Computed values

Calculations on the Pd<sub>3</sub>Sn/Rh(111) system at a strain of +1.5% and a temperature of 170 °C with RPBE yield a min. ΔE<sub>ex</sub> with the 2nd layer of 0.55 eV.